Calculated properties

r2SCAN+rVV10 gives the reaction GeH4(g) + Cl* → H* + GeH3Cl(g) (exchange with a surface group; the two bonds swap partners) at a surface Si atom on Si(001)-(2×1)-Cl surface, one P atom located just below the surface reaction site (2.36 nm² surface cell) a H-Si distance at the transition state (a bond that the reaction forms) of 1.51 Å, a Ge-Cl distance at the transition state (a bond that the reaction forms) of 2.75 Å, a H-Ge distance at the transition state (a bond that the reaction breaks) of 2.36 Å, a Si-Cl distance at the transition state (a bond that the reaction breaks) of 3.30 Å and a lower bound on the transition state's imaginary frequency of 214 cm-1.